DFT results

When TiF2* + H* → TiF* + HF* over Si/Ti-terminated C54-TiSi2(131), axes labelled so that a < b < c is calculated with rev-vdW-DF2, the dTS(Ti-F), breaking bond is 2.93 Å, the r(F···H) of the newly forming bond in the transition structure is 0.99 Å, the abs(ν_imag) at the TS, rigid slab is 59 1/cm, the total net Bader charge of the adsorbed species in the TS geometry is 0.33 e and the ΔE_ZPE‡ for the forward reaction is 0.03 eV.
When the conversion of adsorbed TiF4 and adsorbed SiI3 into adsorbed TiF3 and adsorbed SiFI3 on Si/Ti-terminated Ti5Si3(0001) is calculated with rev-vdW-DF2 (remark: the program warned about an electronic state), the dTS(Ti-F), breaking bond is 2.53 Å, the r(F···Si) of the newly forming bond in the transition structure is 2.06 Å, the abs(ν_imag) at the TS, rigid slab is 149 1/cm, the total net Bader charge of the adsorbed species in the TS geometry is -1.40 e and the ΔE_ZPE‡ for the forward reaction is -0.03 eV.